Calculated properties

## IrPt4 (space group I4/m)
DFT-r2SCAN results
atomic volume: 15.1 Å³ per atom

## Zr3Nb2TiN6 (space group P3m1)
DFT-PBEsol results
remark: doubtful
e-ph resistivity at 300 K (I ∥ ab): 80.81 μΩ cm
phonon resistivity ρph parallel to c at T = 300 K: 49.97 μΩ cm
electron-phonon interaction constant lambda: 0.335
mean free path le of conduction electrons at 300 K: 5.766 nm